Simulation summary

With ωB97M-V//r2SCAN+rVV10, we obtain for MeCHO adsorbed on amorphous SiO2 with 2.1 OSiMe3 and 2.1 OH per nm² (coverage 0.69 per nm², reacted: C3H7O (with CH3 from the surface, on Si)) (remark: not checked against measurements; one small patch, and a learned potential made the glass; the surface is metastable, as it has a lower form; other products may be lower) a reactive adsorption energy from the gas (negative if exothermic) of -1.88 eV.